Calculated properties

| compound | symmetry | case | theory | remark | surface energy σ [J/m^2] |
|---|---|---|---|---|---|
| Y18Cu6ZrSi5S42 (01-12) surface | R3 | - | r2SCAN meta-GGA | perhaps lowered by a distortion | 0.66 |
| Fe4CoIn2 | R-3m | (0001) surface | r2SCAN meta-GGA | - | 1.14 |
| In5Bi2Te (010) surface | Cm | - | r2SCAN+rVV10 | - | 0.45 |
| rhombohedral KNbO3 (11-20) surface | R3m | - | r2SCAN meta-GGA | - | 1.02 |
| ThIr2Si2 | P4/nmm | (104) surface | r2SCAN meta-GGA | - | 1.89 |
| RhTa11N12 (001) surface | C2 | - | r2SCAN meta-GGA | - | 2.65 |
| Ir2B3 (10-12) surface | P63/mmc | - | r2SCAN meta-GGA | - | 1.87 |
| RhPt3 | I4/mmm | (111) surface | r2SCAN meta-GGA | - | 1.99 |
| YPd2Si2 (102) surface | I4/mmm | - | r2SCAN meta-GGA | - | 1.52 |
| Sc2Co5B4 (001) surface | Fmmm | spin-restricted | r2SCAN meta-GGA | - | 2.77 |
| Li2InAlTe4 (30-2) surface | C2 | - | r2SCAN+rVV10 | - | 0.47 |
| Ag2BeGeSe4 | I-42m | (211) surface | r2SCAN+rVV10 | - | 0.50 |
| Hg4SeS3 (110) surface | C2 | - | r2SCAN meta-GGA | - | 0.15 |
| ScGe (010) surface | Cmcm | - | DFT (PBEsol) | - | 1.14 |
| Al5C3N (20-21) surface | P63/mmc | - | r2SCAN meta-GGA | may be polar | 2.03 |
| Pt9Ga3B4 (10-12) surface | P-62c | - | r2SCAN meta-GGA | - | 1.34 |
| ZnNi15Si8O32 (001) surface | C2/m | - | r2SCAN+U | - | 1.81 |
| CuAs2O6 (001) surface | C2/m | - | r2SCAN+U | may be polar | 1.34 |
| CuC6O4N6H4 (20-1) surface | C2/m | - | r2SCAN+rVV10 | - | 0.21 |
| K3MnO3 (001) surface | P21/c | - | r2SCAN+U | - | 0.49 |
| U2ScNi9 (01-12) surface | R3m | - | r2SCAN meta-GGA | - | 2.10 |
| Zr2O | Pbcn | (012) surface | r2SCAN meta-GGA | - | 1.96 |
| CaZrPd2 | Fm-3m | (331) surface | r2SCAN meta-GGA | - | 1.04 |
| Zr3N4 | Pnma | (101) surface | r2SCAN+D4 | - | 1.89 |
| Sc3Pt4Al7 (112) surface | C2/m | - | r2SCAN meta-GGA | - | 1.40 |
| Cu6Al5 (111) surface | Cmm2 | - | r2SCAN meta-GGA | - | 1.46 |
| Mg3Au2Zn (10-12) surface | P-3m1 | - | r2SCAN meta-GGA | - | 0.90 |
| Ir8As23P (010) surface | Pm | - | r2SCAN meta-GGA | - | 1.25 |
| ZrRhCu2 (001) surface | I4/mmm | - | r2SCAN+rVV10 | - | 2.27 |
| PrPt2 | Fd-3m | (331) surface | r2SCAN meta-GGA | - | 1.47 |
| LiBe4P3 | R-3m | (0001) surface | r2SCAN meta-GGA | - | 0.51 |
| Hf7TiO16 (1-31) surface | P-1 | - | r2SCAN meta-GGA | - | 1.36 |